Q: What does PBEsol on r2SCAN geometries give for Ti-site Au in amorphous Ti35Al15N50 (average over sites) (remark: not checked against measurements; a learned potential made the glass; some hops differ from the host atom's; only 1 site gave a value; sites were chosen for an easy hop of the host's atom)?
A: The solute–vacancy binding energy for an adjacent Ti vacancy (positive = attraction) is -0.11 eV and the activation energy of the vacancy hop relative to that of Ti itself (difference in barriers minus vacancy binding) is -0.11 eV.

Q: What does PBEsol on r2SCAN geometries give for Ti-site Ge in amorphous Ti35Al15N50 (average over sites) (remark: not checked against measurements; a learned potential made the glass; some hops don't start from their lowest state; only 2 sites gave a value; sites were chosen for an easy hop of the host's atom)?
A: The solute–vacancy binding energy for an adjacent Ti vacancy (positive = attraction) is 0.24 eV and the activation energy of the vacancy hop relative to that of Ti itself (difference in barriers minus vacancy binding) is -0.64 eV.